DFT results

Within optB88-vdW//rev-vdW-DF2, the reaction Ru(chd)(CO)3* + O* → Ru(CO)3* + cyclo[CH(O)CH2CH2CHCHCH]* on Ru(0001) precovered with 7.5 O per nm² (1.59 nm² cell, chd: 1,3-cyclohexadiene) (remark: the same calculation in rev-vdW-DF2 missed its lab check on clean surfaces' barriers; the barrier may be too high, as the path starts above the reactants' lowest state; only an estimate, as no saddle converged; the clean surface's cell may differ in width; the clean surface's value is doubtful) is found to have a change in transition-state energy from the clean surface, with both energies relative to the gas of 2.61 eV. Within optB88-vdW//rev-vdW-DF2, the reaction RhCl(PF3)2* + Si* → Rh(PF3)2* + SiCl* on Rh(111) precovered with 10.2 Si per nm² (1.57 nm² cell) (remark: the same calculation in rev-vdW-DF2 missed its lab check on clean surfaces' barriers; the clean surface's value is doubtful; the barrier may be too low, as DFT didn't follow the whole path; the clean surface's cell may differ in width) is found to have a change in transition-state energy from the clean surface, with both energies relative to the gas of 0.59 eV.